Calculated properties

Task: estimate the transition-state theory on ωB97M-V//r2SCAN+rVV10 result for the reaction Hf(NMe2)4 → HfC8H24N4(H)* (in which the surface's O-H bond parts, with what it took from the surface in brackets; Hf(NMe2)4 = tetrakis(dimethylamido)hafnium) at a full inhibitor layer of butanoic acid (bound by nPrCOOH + OH* → C4H7O2* + H2O; 5.0 per nm²) on amorphous HfO2 with 6.7 OH per nm² (1.19 nm² cell, gas at 10 Pa) (remark: not checked against measurements; a higher saddle may lie on the way; a surface atom is drawn up, over an unknown barrier; an unconfirmed saddle; one patch of a glass that a learned potential made; with estimated vibrations).
Answer: log10 of the rate constant of the reaction from the adsorbed state in s⁻¹ (250 °C) -22.2

Q: What does transition-state theory on optB88-vdW//r2SCAN+rVV10 give for the reaction AlEt3 → AlEt2* + Et* (AlEt3 = triethylaluminium) at a full inhibitor layer of butanethiol (bound by BuSH → C4H9S* + ½ H2; 5.7 per nm²) on bare Ru(0001) slab (supercell area 1.57 nm², p_gas = 10 Pa) (remark: not checked against measurements; from a constrained structure, not a true saddle; the final products' energy is unknown; the inhibitors move aside, over an unknown barrier; with estimated vibrations)?
A: The log10 of the net rate per site in s⁻¹, ignoring competing reactions (150 °C) is -40.9, the log10 of the net rate per site in s⁻¹, ignoring competing reactions (250 °C) is -33.6 and the log10 of the net rate per site in s⁻¹, ignoring competing reactions (350 °C) is -28.6.

Q: What does r2SCAN+rVV10 give for bis(acetylacetonato)dioxomolybdenum adsorbed on bare TiN(100) (1.78 nm² cell) (remark: crowded by its periodic images; the adsorbed molecule has a nearly broken bond)?
A: The change in the cell's dipole moment on adsorption (positive if its positive end points outward) is -0.05 e Å, the change in work function on adsorption is 0.03 eV, the zero-point correction to the adsorption energy is 0.00 eV and the harmonic entropy of adsorption (250 °C, 1 bar) is -266 J/(mol K).

Q: What does rev-vdW-DF2//r2SCAN+rVV10 give for the reaction AlMe2(OiPr) → AlMe(OiPr)* + Me* (AlMe2(OiPr) = isopropoxodimethylaluminium) at a full inhibitor layer of butanethiol (bound by BuSH → C4H9S* + ½ H2; 6.1 per nm²) on bare W(110) slab (lateral cell area: 1.48 nm²) (remark: not checked against measurements; a higher saddle may lie on the way; from a constrained structure, not a true saddle; the inhibitors move aside, over an unknown barrier)?
A: The transition-state energy (relative to the separated reactants) is 3.15 eV, the activation barrier (from the adsorbed state) is 3.48 eV and the shift of the transition-state energy by the inhibitor (inhibited less uninhibited surface, each at its best site) is 5.71 eV.

Task: estimate the ωB97M-V//r2SCAN+rVV10 result for the reaction Si(OH)(OtBu)3 → C12H27O4Si* + H* (by O-H scission, and then H2O leaves to the gas; Si(OH)(OtBu)3 = tris(tert-butoxy)(hydroxy)silane) at a full inhibitor layer of (dimethylamino)trimethylsilane (bound by SiMe3(NMe2) + H* → SiC3H9* + C2H7N; 2.8 per nm²) on amorphous SiO2 with 4.1 OH per nm² (1.45 nm² cell) (remark: not checked against measurements; one patch of a glass that a learned potential made; the slab has a lower form).
Answer: reaction energy (from the separated reactants to the adsorbed products) 1.53 eV and reaction energy (from the separated reactants to the separated products) 1.69 eV

Q: What does transition-state theory on r2SCAN+rVV10 give for (cyclopentadienyl)tris(dimethylamido)hafnium adsorbed on a full inhibitor layer of butyltrihydroxysilane (bound by Si(nBu)(OH)3 → SiC4H11O3* + ½ H2; 5.4 per nm²), less one molecule per cell, on bare Cu(111) slab (supercell area 1.48 nm², p_gas = 10 Pa) (remark: not checked against measurements; the reference layer relaxed to a lower form; with estimated vibrations)?
A: The log10 of the equilibrium fractional coverage by the intact molecule, ignoring reactions (250 °C) is -10.5.

Q: What does transition-state theory on rev-vdW-DF2//r2SCAN+rVV10 give for H2 adsorbed on amorphous Si3N4 with 4.3 NH2 and 4.3 NH per nm², carrying the product of N-H* + MoO2(acac)2 → N-MoO2(acac)* + Hacac (supercell area 2.33 nm², p_gas = 10 Pa) (remark: not checked against measurements; one patch of a glass that a learned potential made; the precursor's own reaction is doubtful; the reference surface relaxed to a lower form; the slab has a lower form)?
A: The log10 of the equilibrium fractional coverage by the intact molecule, ignoring reactions (250 °C) is -7.5.